Calculated properties

Compound & Space group & Case & Functional & Remark & Result & experiment \\
\hline
PdNi & P-6m2 & (11-20) surface, 8.1 Å film & PBE & - & density of states within about 0.2 eV of the Fermi energy 1.671 states/eV per atom; degree of spin polarisation around E$_{F}$ -76.27 %; largest atomic spin magnetic moment 0.965 Bohr magnetons & - \\
hexagonal TiSiC$_{2}$ & P6$_{3}$mc & neutral hydrogen interstitial, pure-element reservoirs, 32-atom supercell & PBEsol & doubtful: it includes the strain energy of another functional's geometry & formation enthalpy 0.36 eV & - \\
(110)-oriented cubic LaH$_{3}$ surface & Fm$\bar{3}$m & 7.8 Å thick & PBE & - & E$_{vac}$ − E$_{VBM}$ 2.69 eV & - \\
LaCrSb3 & Pbcm & V substituting for Cr, 25% V & PBE & - & lattice parameter a 13.33 Å; unit cell dimension b 6.290 Å; unit-cell parameter c 6.201 Å; ⟨d$_{NN}$⟩ (dopant site, 8-fold coordination) 2.826 Å; relative change in volume per atom 0.208 % & - \\
rhombohedral Sn$_{2}$PtSe$_{6}$ & R$\bar{3}$ & - & PBE+D3(BJ) & - & heat of formation -0.40 eV per atom & - \\
Mg & Fm-3m & (311) surface, 9.5 Å film & PBEsol & - & WF 3.70 eV & Mg (phase not stated): work function = 3.66 eV (polycrystal, not well substantiated, photoelectric) \\
(010)-oriented monoclinic BaPCl surface & Cc & 4.7 Å thick & PBE & - & CBM depth below vacuum 2.41 eV & - \\
Sn2S3Se & Cm & sheet, 2 layers & rev-vdW-DF2 & doubtful & CBM depth below vacuum 5.70 eV & - \\